{"compound": "zinc-blende cadmium selenide", "system": "-3% biaxial strain in the (110) plane", "method": "r2SCAN", "remark": "without LO-TO splitting", "top zone-centre optical mode [cm-1]": 172, "expt.": "unstrained CdSe (zincblende, F-43m): zone-centre TO phonon 169 cm⁻¹ (300 K)"}
{"compound": "RhIn2", "space_group": "Cmc21", "system": "+3% uniaxial strain along [001]", "method": "r2SCAN", "remark": "without LO-TO splitting", "top zone-centre optical mode [cm-1]": 221}